DFT results

1. reaction Mo(N(CH3)2)4(g) + 2 CH3CH2I(g) → Mo(s) + HN(CH3)2(g) + 2 CH2CHI(g) + 2 C2H6(g) + 2 CH2NH(g) + NH3(g): ωB97M(2) with measured sublimation enthalpies (remark: the same calculation in ωB97M-V missed its lab check) ΔrH(298 K) 1.31 eV
2. (Al, P)-codoped t-HfO2 (P42/nmc) with dopants on 9.38% and 9.38% of cation sites, respectively, unstressed, disorder represented by a single Hf26Al3P3O64 quasirandom cell: PBEsol (remark: not checked against measurements; the tetragonal cell is distorted, and is tetragonal only on average; the cell is held, and may deform if free) mean high-frequency relative permittivity 4.79